Computed values

SG4 predicts that MgPt6Cu [Fm-3m] has a shear modulus (Hill average) of 91.50 GPa, a Young's modulus (Hill average) of 243.4 GPa, an elastic constant C11 of 322.2 GPa, an elastic constant C12 of 197.5 GPa, an elastic constant C44 of 118.3 GPa and a Poisson's ratio (Hill average) of 0.330. MACE-MPA-0 (machine-learned potential) predicts that tetragonal Ti₂WPd [No. 123] has a bulk modulus of 159 GPa. PET-OMat-S (machine-learned potential) predicts that Hg3Zn5S8 [P3m1] has a lowest optical phonon at the zone centre (negative if imaginary) of 19.60 cm⁻¹, a mean lattice thermal conductivity at 300 K of 1.492 W/(m K), a lattice thermal conductivity across the c axis at 300 K of 1.807 W/(m K), a lattice thermal conductivity along the c axis at 300 K of 0.861 W/(m K) and a mean lattice thermal conductivity at 300 K with a single isotope of each element of 1.519 W/(m K). WC predicts that hexagonal Zr₄B₂TeSe [No. 187] has a density of states within about 0.2 eV of the Fermi level of 0.512 states/eV per atom.